PBEsol on HSE06 geometries run on 4H-SiC, Nᵢ–As(Si) pair, 4H polytype, charge +1, spin 1/2, on the quasi-cubic site of Si, about C1 symmetry, nucleus: C with 4 Si at 1.86 to 1.89 Å, 2.81 Å from the atom with the most spin finished: isotropic ¹³C hyperfine coupling constant = 16.3 MHz, dipolar part of the ¹³C hyperfine interaction, (A∥ − A_iso)/2 = 3.48 MHz, spin density integrated over the atom's Voronoi cell = 0.032 electrons